Calculated properties

crystal, method, remark, result
Mo(110) [Im-3m]/YF3(010) [Pnma] interface, r2SCAN+rVV10, -, shortest film–substrate distance 2.25 angstrom; interface dipole 0.975 eV
AlGaN2(010) [Pmc21] [wurtzite (10-10)] covered by PrAlO3(0001) [R-3c], r2SCAN+rVV10 with HSE06 band edges, 4f levels left out, valence band step from AlGaN2 to PrAlO3 -1.52 eV; conduction band step from AlGaN2 to PrAlO3 -0.461 eV